BKO4Ti (P3, no. 143) (wavelength: 1064) was studied in at 1064 nm, r²SCAN carried to HSE06's gap by Miller's rule, where its maximum phase-matched effective nonlinear coefficient at 1064 nm equals 5.69 pm/V, its phase-matched second-harmonic figure of merit d_eff²/n³ at a fundamental wavelength of 1064 nm equals 5.75 pm²/V², its d_powder(1064 nm) equals 8.79 pm/V and its largest second-harmonic d coefficient for all-parallel polarisations at a fundamental wavelength of 1064 nm equals 15.49 pm/V.

Within at 1064 nm, r²SCAN carried to HSE06's gap by Miller's rule, Sc4O4(OH)3F (Cm) (wavelength: 1064) is found to have a maximum phase-matched effective nonlinear coefficient at 1064 nm of 4.04 pm/V, a phase-matched second-harmonic figure of merit d_eff²/n³ at a fundamental wavelength of 1064 nm of 2.48 pm²/V², a d_powder(1064 nm) of 2.92 pm/V and a largest second-harmonic d coefficient for all-parallel polarisations at a fundamental wavelength of 1064 nm of 4.37 pm/V.

NaLiV2O6 (R3) (wavelength: 1064) was studied in at 1064 nm, r²SCAN carried to HSE06's gap by Miller's rule, where its maximum phase-matched effective nonlinear coefficient at 1064 nm equals 11.10 pm/V, its phase-matched second-harmonic figure of merit d_eff²/n³ at a fundamental wavelength of 1064 nm equals 11.05 pm²/V², its d_powder(1064 nm) equals 16.71 pm/V and its largest second-harmonic d coefficient for all-parallel polarisations at a fundamental wavelength of 1064 nm equals 21.53 pm/V.

As4B5O20Sb (I-4, no. 82) (wavelength: 1064) was studied in at 1064 nm, r²SCAN carried to HSE06's gap by Miller's rule, where its maximum phase-matched effective nonlinear coefficient at 1064 nm equals 1.74 pm/V, its phase-matched second-harmonic figure of merit d_eff²/n³ at a fundamental wavelength of 1064 nm equals 0.65 pm²/V², its d_powder(1064 nm) equals 2.39 pm/V and its largest second-harmonic d coefficient for all-parallel polarisations at a fundamental wavelength of 1064 nm equals 3.26 pm/V.

Cs2LiVO4 (cesium lithium vanadium oxide) (Pmn21, no. 31) (wavelength: 1064) was studied in at 1064 nm, r²SCAN carried to HSE06's gap by Miller's rule, where its maximum phase-matched effective nonlinear coefficient at 1064 nm equals 0.00 pm/V, its phase-matched second-harmonic figure of merit d_eff²/n³ at a fundamental wavelength of 1064 nm equals 0.00 pm²/V², its d_powder(1064 nm) equals 2.34 pm/V and its largest second-harmonic d coefficient for all-parallel polarisations at a fundamental wavelength of 1064 nm equals 3.21 pm/V.

Within at 1064 nm, r²SCAN carried to HSE06's gap by Miller's rule, O5TeW (P21, no. 4) (wavelength: 1064) is found to have a maximum phase-matched effective nonlinear coefficient at 1064 nm of 8.92 pm/V, a phase-matched second-harmonic figure of merit d_eff²/n³ at a fundamental wavelength of 1064 nm of 8.87 pm²/V², a d_powder(1064 nm) of 8.81 pm/V and a largest second-harmonic d coefficient for all-parallel polarisations at a fundamental wavelength of 1064 nm of 14.15 pm/V.

ScSbO3 (R3m) (wavelength: 1064) was studied in at 1064 nm, r²SCAN carried to HSE06's gap by Miller's rule, where its maximum phase-matched effective nonlinear coefficient at 1064 nm equals 4.11 pm/V, its phase-matched second-harmonic figure of merit d_eff²/n³ at a fundamental wavelength of 1064 nm equals 1.91 pm²/V², its d_powder(1064 nm) equals 4.62 pm/V and its largest second-harmonic d coefficient for all-parallel polarisations at a fundamental wavelength of 1064 nm equals 6.08 pm/V.